| Crystal | Space group | Functional | Density ρ [g/cm³] | Mean NN distance [angstrom] | Unit-cell parameter a [angstrom] | c-axis lattice parameter [angstrom] | ⟨d⟩ from the Ti site to its 6 NNs [angstrom] |
|---|---|---|---|---|---|---|---|
| Ti2VC3 | P-3m1 | r2SCAN | 5.223 | 2.122 | 3.012 | 7.392 | 2.148 |
| Ti2W3C2N3 | P3m1 | r2SCAN | 11.64 | 2.153 | 2.893 | 14.04 | 2.214 |